First-principles data

## Ge dangling bond (backed by three O) after H addition, near the GeO2/Ge(001) interface, z = 3.6 Å into amorphous GeO2, with z = 0 at interface 2
r2SCAN results
remark: one site in one model; a nearby site is lower; a lower state of another sort isn't counted; a lower structure may be missing; not checked against measurements
passivation energy E_pass vs. molecular H2 (E_F = E_v + E_g/2 of Ge, exothermic if negative): -1.20 eV

## V_O–2H complex near the Si4O5N2/Si(001) interface, z = 0.6 Å into amorphous Si4O5N2, with z = 0 at interface 1
r2SCAN results
remark: one site in one model; not checked against measurements
passivation energy E_pass vs. molecular H2 (E_F = E_v + E_g/2 of Si, exothermic if negative): -1.68 eV

## W on Ga's site with added H near the interface of amorphous SiO2 on amorphous InGaZnO4, 0.3 Å into the amorphous InGaZnO4 from interface 1
HISS results
remark: one site in one model; the passivant doesn't stay bonded at the defect; an unsure charge correction; its depth differs with its charge; not checked against measurements
energy change on passivation, atoms exchanged with H2 molecules, Fermi level at midgap of amorphous InGaZnO4 (negative if exothermic): -1.90 eV

## O vacancy with added 2 H near the interface of SiO2 on Si(001) (model 3), z = 1.8 Å into amorphous SiO2, with z = 0 at interface 1
r2SCAN results
remark: one site in one model; its depth differs with its charge; not checked against measurements
passivation energy E_pass vs. molecular H2 (E_F = E_v + E_g/2 of Si, exothermic if negative): -0.77 eV